| Compound | Symmetry | Case | Theory | Remark | Result | experiment |
|---|---|---|---|---|---|---|
| Ti-Cu-Al compound Ti2CuAl | P4/mmm, #123 | - | r²SCAN | without LO-TO splitting | highest zone-center phonon 368 cm-1 | - |
| Ga2Al3N5 (gallium aluminum nitride) | I4/mmm, #139 | - | r²SCAN | - | lowest optical phonon at the zone centre (negative if imaginary) 125.0 cm⁻¹; mean lattice thermal conductivity at 300 K 24.64 W/(m K); lattice thermal conductivity across the c axis at 300 K 27.06 W/(m K); mean lattice thermal conductivity at 300 K with a single isotope of each element 24.81 W/(m K) | - |
| WMoS4 (tungsten molybdenum sulfide) | P-6m2, #187 | biaxially strained by +3% in the (0001) plane | PBEsol on HSE06 bands with spin–orbit coupling | - | electron mobility at 300 K (mean over directions) 305.5 cm²/(V s); electron mobility at 300 K (in the strained plane, on average) 458.2 cm²/(V s); electron mobility at 300 K (normal to the strained plane) 0.011 cm²/(V s); hole mobility at 300 K (mean over directions) 1019 cm²/(V s); hole mobility at 300 K (in the strained plane, on average) 1282 cm²/(V s); hole mobility at 300 K (normal to the strained plane) 494.8 cm²/(V s) | - |
| YIn4N5 | I-4m2 | - | PBEsol | - | density of states within about 0.2 eV of the Fermi level 0.039 states/eV per atom; shear modulus (Hill average) 42.38 GPa; Young's modulus (Hill average) 114.7 GPa; elastic constant C11 216.1 GPa; elastic constant C12 65.21 GPa; elastic constant C13 113.2 GPa | - |
| Nb2CSi | P63/mmc, #194 | - | HSE12 | - | lowest optical phonon at the zone centre (negative if imaginary) 117.6 cm⁻¹ | - |
| Ti-Cu-Co-Al compound TiCuCoAl | F-43m, #216 | - | PET-OMat-S (machine-learned potential) | - | lowest optical phonon at the zone centre (negative if imaginary) 125.0 cm⁻¹ | - |
| rhombohedral BaBiO3 | - | uniaxial [0001] strain of +1.6% | PBEsol | - | lowest optical phonon at the zone centre (negative if imaginary) -51.66 cm⁻¹ | - |
| beta-cristobalite SiO2 | I-42d | +3% biaxial strain in the (110) plane | evGW@r2SCAN | - | calculated band gap 9.9 eV | unstrained SiO2 (phase not stated): band gap 9.0 eV (indirect) |
| Nb-V-Au-Al compound NbV3Au4Al4 | C2/m, #12 | - | MACE-MPA-0 (machine-learned potential) | not the ground state | volume 16 Å³/atom | - |
| Zn2SnTe2Se2 | P2, #3 | under 2 GPa | r²SCAN | - | lattice constant a 5.783 Å; lattice constant b 5.730 Å; lattice constant c 5.837 Å; density 5.692 g/cm³; mean distance to the nearest neighbour 2.517 Å; shortest distance from Se to its first shell of neighbours 2.456 Å | - |
| BaGeAs2O8 | C2/m, #12 | biaxially strained by -1% in the (001) plane | PBEsol | - | lowest optical phonon at the zone centre (negative if imaginary) 57.92 cm⁻¹; mean electronic relative permittivity 3.404; long-wavelength refractive index (mean over directions) 1.845 | - |
| Zr-Ru-Au-Zn compound ZrRuAuZn | Pmmm, #47 | - | r²SCAN | - | formation energy -0.4 eV/atom | - |
| Ga3AlP2As2 | Pmm2, #25 | under 1.5 GPa | GFN1-xTB (tight binding) | - | volume 22 Å³/atom | - |
| CaSn2S3 (calcium tin sulfide) | I4/mmm, #139 | - | LDA | doubtful: the gap is so narrow that the bands may be crossed or inverted | calculated band gap 0.1 eV | - |
| Ba-La compound BaLa | P-3m1, #164 | at the lattice parameters of BaSr | r²SCAN | doubtful | resistivity from phonons at 300 K (in the basal plane) 310.8 μΩ cm; resistivity from phonons at 300 K (along c) 166.2 μΩ cm; electron-phonon coupling constant λ 1.208; electrons' mean free path at 300 K 1.852 nm | - |
| BSe | R-3m, #166 | biaxially strained by -1% in the (0001) plane | MACE-MPA-0+D3(BJ) (machine-learned potential) | doubtful: it relaxed to a cell whose proportions differ from the given one's by over 8% | energy relative to the unstrained cell 2.599 meV/atom; mean in-plane stress, positive in tension -2.351 GPa | - |
| MnFeB2 (manganese iron boride) | Amm2, #38 | +4.5% equibiaxial strain in (001), other strain components zero | MACE-MPA-0 (machine-learned potential) | - | lowest optical phonon at the zone centre (negative if imaginary) 153.6 cm⁻¹ | - |
| Sr-Pt-Zn compound SrPtZn | P63/mmc, #194 | - | PBEsol | doubtful | density of states within about 0.2 eV of the Fermi level 0.356 states/eV per atom | - |
| Hg2SeS | Cmmm, #65 | - | PBEsol+D3 | - | formation energy -0.2 eV/atom | - |
| BaNiGe (barium nickel germanide) | P4/nmm, #129 | at the lattice parameters of CaNiGe | LDA | - | density of states within about 0.2 eV of the Fermi level 0.827 states/eV per atom | - |
| Ra3SrSe4 (radium strontium selenide) | Cmmm, #65 | at the lattice parameters of Ra3SrS4 | PBEsol | - | static dielectric constant 12 | - |
| Zr-Rh-Sn compound Zr6RhSn | Pm-3, #200 | - | HSE06 | - | density of states within about 0.2 eV of the Fermi level 0.898 states/eV per atom | - |
| Na4AuBr2Cl | P2/m, #10 | - | optB88-vdW | - | calculated smallest direct gap 2.585 eV | - |
| KAu2PSe4 | I222, #23 | under 1.5 GPa | HSE06 | - | lowest optical phonon at the zone centre (negative if imaginary) 20.09 cm⁻¹ | - |
| Hf2Se | P63/mmc | - | CHGNet 0.3.0 (machine-learned potential) | - | lowest optical phonon at the zone centre (negative if imaginary) 28.82 cm⁻¹ | - |
| Li2ZnScInSe4S | Cm, #8 | - | r2SCAN+D3(BJ) | - | hole mass (harmonic mean over directions) 0.759 m_e | - |
| SrMg2TeO6 | R-3, #148 | under 10 GPa | r2SCAN+D4 | - | lowest optical phonon at the zone centre (negative if imaginary) 101.1 cm⁻¹; mean electronic relative permittivity 3.163; long-wavelength refractive index (mean over directions) 1.778; birefringence (extraordinary less ordinary index) 0.036 | - |
| YMgRh2Ge2 | P-3m1 | - | BEEF-vdW | - | density of states within about 0.2 eV of the Fermi level 0.467 states/eV per atom | - |
| Pt-Ag-In compound PtAg2In | I-4m2, #119 | - | mBEEF | - | density of states within about 0.2 eV of the Fermi level 0.323 states/eV per atom; mean Fermi velocity 10.90 10⁵ m/s | - |
| wurtzite BeO | P63mc, #186 | uniaxial [0001] strain of -2.25% | B3PW91 | - | calculated smallest direct gap 9.913 eV | unstrained BeO (P63mc): band gap 10.6 eV |
| Ta-Au-Al compound Ta2AuAl | I4/mmm, #139 | - | HSE06 | - | density of states within about 0.2 eV of the Fermi level 0.379 states/eV per atom; mean Fermi velocity 6.093 10⁵ m/s | - |
| PbZn3Se2Te2 | Amm2, #38 | at the lattice parameters of PbCd3Se2Te2 | AK13 | - | mean electronic relative permittivity 7.261; long-wavelength refractive index (mean over directions) 2.695 | - |